Computed values

We ran PBEsol on silicon-site germanium (3-fold site) in Ni<sub>2</sub>Hf<sub>2</sub>Si<sub>3</sub> in #11 (1 in 12) and found that its DOS near E<sub>F</sub> (about ±0.4 eV) is 0.418 states/eV per atom.
We ran HSE06 on TiNb5C2N4 in P1 and found that its DOS near E<sub>F</sub> (about ±0.4 eV) is 0.297 states/eV per atom.
We ran BEEF-vdW on a neutral native antimony interstitial in Al<sub>2</sub>GaInSb<sub>4</sub> in #111 (32-atom cell) and found that its DOS near E<sub>F</sub> (about ±0.4 eV) is 0.416 states/eV per atom.
We ran rVV10 on a neutral gallium-on-tellurium antisite defect (site 3 of 3) in SbGaTe<sub>3</sub> in #2 (30-atom cell) and found that its DOS near E<sub>F</sub> (about ±0.4 eV) is 0.222 states/eV per atom.
When nickel-site iron in Ni<sub>2</sub>PdSc<sub>3</sub> in #123 (1 in 8) is calculated with HSE06, the DOS near E<sub>F</sub> (about ±0.4 eV) is 0.484 states/eV per atom.
We ran r²SCAN+SOC on copper-site palladium (site 3 of 3) in SnGa<sub>3</sub>Cu<sub>4</sub>Sr<sub>2</sub> in #115 (12.5% Pd) and found that its DOS near E<sub>F</sub> (about ±0.4 eV) is 0.433 states/eV per atom.
When Sc<sub>4</sub>Si<sub>3</sub> in #220 is calculated with rev-vdW-DF2, the DOS near E<sub>F</sub> (about ±0.4 eV) is 0.532 states/eV per atom.
When Y substituting for Hf in Hf2V3Rh in R-3m (1 in 8) is calculated with HSE06 (remark: doubtful: the average over energy may be far from the value at the Fermi level itself, and can even change the other way), the DOS near E<sub>F</sub> (about ±0.4 eV) is 0.594 states/eV per atom.
We ran HSE06 on Pd8Ge in I4/mmm and found that its DOS near E<sub>F</sub> (about ±0.4 eV) is 0.791 states/eV per atom.
We ran vdW-DF3-opt1 on palladium-site silver in Sn<sub>4</sub>PdPtCa<sub>2</sub> in #38 (1 in 4) and found that its DOS near E<sub>F</sub> (about ±0.4 eV) is 0.352 states/eV per atom.
We ran PBEsol on the neutral rhodium vacancy (site 4 of 5) in Rh<sub>14</sub>FeV in #123 (32-atom cell) and found that its DOS near E<sub>F</sub> (about ±0.4 eV) is 1.240 states/eV per atom, its spin polarisation near the Fermi level is 2.81 %, its total spin magnetic moment of the cell is 5.9 Bohr magnetons and its highest spin magnetic moment among all atomic sites is 2.837 Bohr magnetons.
We ran r2SCAN on germanium-site nickel in A15 Mo<sub>3</sub>Ge in #223 (1 in 8) and found that its DOS near E<sub>F</sub> (about ±0.4 eV) is 0.489 states/eV per atom.
When the neutral rhodium vacancy (site 2 of 2) in AlPtRh<sub>2</sub> in #119 (32-atom cell) is calculated with rev-vdW-DF2, the DOS near E<sub>F</sub> (about ±0.4 eV) is 0.904 states/eV per atom.
When φ-AgIn2 in I4/mcm is calculated with N12, the DOS near E<sub>F</sub> (about ±0.4 eV) is 0.394 states/eV per atom.
We ran WC on In substituting for Ga in BaAu2GaGe in I-4m2 (11.1% In) and found that its DOS near E<sub>F</sub> (about ±0.4 eV) is 0.468 states/eV per atom.
We ran r2SCAN on Cu substituting for Fe in Heusler FeCo2Ge in Fm-3m (1 in 8) and found that its DOS near E<sub>F</sub> (about ±0.4 eV) is 0.281 states/eV per atom, its total spin magnetic moment of the cell is 41.01 Bohr magnetons and its highest spin magnetic moment among all atomic sites is 3.075 Bohr magnetons.